{"formula": "rhodium monosilicide", "sg": "Pnma", "case": "palladium impurity atoms dissolved, Δμi ≤ 0 and vacancy E_f ≥ 0 as the only bounds on the rich limits, no limits from other compounds", "xc": "optB86b-vdW on r2SCAN geometries", "remark": "the same calculation in r2SCAN missed its lab check; this route is in doubt", "activation energy for Rh-vacancy-mediated diffusion at equilibrium under Rh-rich conditions, referenced to the most stable site [eV]": 5.45, "activation energy for Rh-vacancy-mediated diffusion at equilibrium under Si-rich conditions, referenced to the most stable site [eV]": 3.89}